First-principles data

1. TiF₃–OTi(OH)₃ + H2O (aqueous Ti–O cleavage, TiO₂ cluster model), 3 further explicit waters, in pure water, hydrolysis: ωB97M-V/SMD//B3LYP-D4 (remark: this method missed its lab check; the metal has fewer neighbors than in many solids, so may react far more easily than its film; the metal may hold too few waters; ωB97M-V's barriers on metals are below measured ones; forms with a further bridge, which can be much lower, were left out) Gibbs free energy barrier at 25 °C (largest rise from the reactants or any preceding minimum) 48.5 kJ mol⁻¹, common logarithm of the transition-state theory (TST) rate per bond per second in pure water at 25 °C 4.3
2. WCl5 adsorbed on α-cristobalite SiO2(101) with 4.9 Si-CH3 per nm², coverage 0.61 per nm², reacted: split into WCH3Cl4 (with CH3 from the surface, unbound) and Cl (on Si), 1 W-Cl bond opened: ωB97M-V//r²SCAN+rVV10 (remark: not checked against measurements; other products may be lower) E_ads for reactive adsorption from the gas phase (negative if exothermic) -0.62 eV
3. ordered Hf₀.₅Zr₀.₅O₂ (Pc), W atom occupying a Hf lattice site neighboring an O-site vacancy, polar orthorhombic phase, Hf and Zr in alternate (001) planes, charge +3, spin 1/2, on the O site with 2 Hf and 2 Zr at a mean 2.19 Å, about C1 symmetry, nucleus: Zr with 7 O at 2.03 to 2.32 Å, 3.4 Å from the atom with the most spin: r²SCAN on HSE06 geometries Voronoi atomic spin population ρ 0.012 electrons
4. amorphous indium-zinc oxide (1:3 In:Zn), O atom (bonded to 1 In and 3 Zn; 2.61 Å from the defect) at interstitial H (charge -1; as H on metal; nearest metals Zn at 1.6 Å, Zn at 2.4 Å, Zn at 2.4 Å, Zn at 2.7 Å and Zn at 3.2 Å): r2SCAN meta-GGA (remark: not checked against measurements; a learned potential made the glass; usually not the lowest form at this charge; includes a lasting rearrangement of the glass; without the cell's charged background, about 0.2 eV higher per unit of positive charge; with the core hole its sign may differ) O 1s binding energy shift in the initial-state approximation, relative to the O mean in the pristine film -0.17 eV, initial-state contribution to the O 1s binding energy shift, referenced to the same atom with no defect present -0.36 eV
5. β-trisilicon tetranitride (P6₃/m), O atom occupying a N lattice site neighboring a H interstitial, on the N site with 3 Si neighbours at a mean 1.74 Å, net spin 0 μB at charge -2 and 1 μB at charge -3, in a metastable form at charge -2: r2SCAN meta-GGA (remark: it has rearranged away from the named sites; one charge is never the lowest (negative U); the pair isn't bound at some charges; from an extrapolated curve; such values missed their lab check) structural relaxation energy of the q = -3 state from the atomic positions of the q = -2 state 1.24 eV, Huang–Rhys factor for lattice relaxation after the charge-state change -2 → -3, evaluated in charge state -3 28
6. MoOCl₄ on Si-precovered Mo(321) (5.4 Si/nm²), 1.11 nm² cell: rev-vdW-DF2 (remark: it may split as it lands) total net Bader charge summed over the adsorbate atoms -2.17 e, ΔWF on adsorption 0.80 eV, largest harmonic frequency of the adsorbed species 559 cm^-1
7. H-covered Si(110) with one adatom bound to each topmost Si, etch step (*Si)(*SiH)2Si(OH) + HF(g) → (*SiH)2SiF(OH) + *SiH (HF breaking the Si-Si back bond), 1.25 nm² cell: RPBE//r²SCAN+rVV10 (remark: not checked against measurements) pre-reaction adsorption energy (negative = favorable) -0.23 eV, E(product) − E(separated reactants) -0.65 eV
8. bare (0001) surface of α-Al₂O₃, surface Al atom (bonded to 3 O, and to F of the adsorbate; 0.5 Å above the adsorbate-free surface's top heavy atom) beside the adsorbed product of the step WF5* → WF4* + F* (earlier: WF6 dissociates at its bond to F), coverage 0.73 per nm²: HSE06 ΔSCF on r²SCAN+rVV10 geometries (remark: its lab check passed, but had no case like this; its calibration, in a metal, may not carry over; the product may have lower forms) EB(Al 2p3/2) (adsorbate-free surface E_vac = 0, calibrated to one experimental line) 77.57 eV
9. ordered Mg₀.₁₂₅Zn₀.₈₇₅Se (F4̄3m), Au atom occupying a Mg lattice site, an ordered alloy, in the growth that favours it most, with chemical potentials relative to the elements of 0 eV for Au and -2.68 eV for Mg: r²SCAN with HSE06 band edges + a polaron self-interaction correction (remark: not checked against measurements) E_f(q = 0, EF = E_VBM) 1.08 eV
10. non-crystalline In₂O₃, In atom (bonded to 6 O at 2.06 to 2.34 Å) (the higher in coupling of 2 such), defect-free, quenched sample 6: r²SCAN with semicore states (remark: such values missed their lab check, which had only other elements; a learned potential made the glass) ¹¹⁵In nuclear quadrupole coupling constant (C_Q) 203 MHz
11. amorphous gallium-zinc oxide (1:5 Ga:Zn), Ga atom (bonded to 4 O at 1.82 to 1.89 Å) (the higher in coupling of 2 such), defect-free, quenched sample 5: r²SCAN with semicore states (remark: such values missed their lab check; a learned potential made the glass) ⁷¹Ga quadrupolar coupling constant C_Q -14.5 MHz
12. monoclinic zirconium(IV) oxide (P2₁/c), Cl atom occupying an O lattice site neighboring a H interstitial, charge -1, spin 1/2, on the O site with 3 Zr at a mean 2.09 Å, about C1 symmetry, nucleus: Zr with 6 O at 2.12 to 2.30 Å and 1 Cl at 2.47 Å, with the most spin: r²SCAN on HSE06 geometries Voronoi atomic spin population ρ 0.379 electrons
13. glassy Si₂N₂O, reaction Si-N + H2S → Si-SH + H-N of one molecule with one Si-N bond, at one 1.69 Å bond picked as typical, with the attacked Si bonded to 3 N and 1 O, and the leaving N to 3 Si at angles of 121° and 139° to the bond: PBE0-D3(BJ) on r²SCAN+rVV10 geometries (remark: barely checked against measurements; a learned potential made the glass; other bonds change too; probably about 0.2 eV too low, to judge by coupled cluster on molecules; the attacked bond doesn't fully break) E(TS) − E(free molecule) − E(empty glass) 3.03 eV, ETS − E(lowest state of the molecule beside the bond) 0.59 eV
14. ZnO with 8.33% cation-site Ca doping in the layered-hexagonal (h-BN-type) phase, layers held planar, clamped to the wurtzite phase's (0001) plane at +3% biaxial strain, one quasi-random Zn44Ca4O48 cell: r²SCAN+rVV10 volume/cation 22.75 Å^3, c/a axial ratio 1.374, σin-plane, mean (+ tensile, − compressive) -7.0 GPa
15. amorphous phase of In-Ga-Zn-O with 2:3:1 cation stoichiometry, Ga atom (bonded to 5 O; 3.90 Å from the defect) at interstitial H (charge +1; as a hydroxyl; nearest metals Ga at 2.5 Å, In at 2.6 Å, Ga at 2.7 Å, In at 2.9 Å and Ga at 2.9 Å): r2SCAN meta-GGA (remark: such values missed their lab check; a learned potential made the glass) ⁷¹Ga quadrupolar coupling constant C_Q -9.8 MHz, EFG asymmetry parameter η 0.37
16. wurtzite GaN (P63mc), interstitial W, charge +2, spin 1, about Cs symmetry, nucleus: Ga with 4 N at 1.89 to 2.05 Å and 1 Ga at 2.62 Å, 3.25 Å from the atom with the most spin, mean of 2 alike: r²SCAN on HSE06 geometries e²qQ/h for ⁶⁹Ga -28.0 MHz, Voronoi atomic spin population ρ 0.007 electrons